Simulation summary

compound & symmetry & method & remark & formation energy [eV atom⁻¹] \\
\hline
rhombohedral Pt3Cu3Al2 & R-3m & PBEsol & - & -0.50 \\
monoclinic ordered Ge0.5Si0.5O2 & P21 & LAK & doubtful: it includes the strain energy of another functional's geometry & -2.41 \\
trigonal BaSr2Zr3O9 & P-3m1 & PBEsol & - & -3.34 \\
rhombohedral TlAlPAs & R3m & PBEsol+D3(BJ) & - & -0.07 \\